Simulation summary

LaCu2BiO2Se2 [P4mm]
functional: MACE-MPA-0 (machine-learned potential)
formation enthalpy: -1.39 eV/atom

orthorhombic NbV2Ge6 [C222], -1.5% isotropic strain within the (010) plane
functional: SevenNet-0 (machine-learned potential)
mean atomic volume: 15.4 Å³ per atom

trigonal In2AlN3 [P3m1], +1% strain applied along the [0001] axis
functional: r²SCAN
harmonic mean of the directional hole effective masses: 0.339 m₀

tetragonal Ti2Fe2RhNiAl2 [P-4m2]
functional: r²SCAN
remark: doubtful: it includes the strain energy of another functional's geometry
formation enthalpy: -0.57 eV/atom